Computed values

compound	symmetry	system	theory	result
ordered GaSb0.25As0.75	Cmc2_1, no. 36	-	HSE	ρ_calc 5.341 g cm⁻³; ⟨dNN⟩ 2.483 Å; unit-cell edge length a 8.172 Å; lattice parameter b 14.15 Å; c-axis lattice parameter 6.725 Å
Bi6 O8 Te1	R-3, no. 148	-	r²SCAN	ρ_calc 7.799 g cm⁻³; ⟨dNN⟩ 2.208 Å; unit-cell edge length a 6.950 Å; c-axis lattice parameter 23.05 Å; avg. NN distance at the Te site (12 neighbors) 3.507 Å
Co2 Ni1 Si3 Ti3	P3m1, no. 156	-	r²SCAN	ρ_calc 5.215 g cm⁻³; ⟨dNN⟩ 2.359 Å; unit-cell edge length a 3.832 Å; c-axis lattice parameter 10.13 Å; average Ti-site bond length (first coordination sphere) 2.619 Å
Co1 In1	Pm-3m, no. 221	-	r²SCAN	ρ_calc 9.605 g cm⁻³; ⟨dNN⟩ 2.692 Å; unit-cell edge length a 3.109 Å; avg. NN distance at the In site (8 neighbors) 2.692 Å
Br2 I4 K2 Nb1	I4/mmm, no. 139	-	r²SCAN	ρ_calc 4.048 g cm⁻³; ⟨dNN⟩ 2.953 Å; unit-cell edge length a 8.331 Å; c-axis lattice parameter 9.912 Å; avg. NN distance at the K site (12 neighbors) 3.956 Å
pyrochlore Y2Mo2O7	-	ε_biax = -1% in the (001) plane	r²SCAN	ρ_calc 5.969 g cm⁻³; ⟨dNN⟩ 2.072 Å; d_min(O–first shell) 2.018 Å; longest O–neighbour distance in the first coordination sphere 2.216 Å; (001) out-of-plane strain 0.832 %
Eu1 Pt5	P6/mmm, no. 191	-	GGA-PBEsol	ρ_calc 17.34 g cm⁻³; ⟨dNN⟩ 2.741 Å; unit-cell edge length a 5.342 Å; c-axis lattice parameter 4.368 Å; average Pt-site bond length (first coordination sphere) 2.673 Å
Lu6 O12 Te1	R-3, no. 148	-	HSE	ρ_calc 9.196 g cm⁻³; ⟨dNN⟩ 2.072 Å; unit-cell edge length a 9.660 Å; c-axis lattice parameter 9.180 Å; avg. NN distance at the Lu site (6 neighbors) 2.259 Å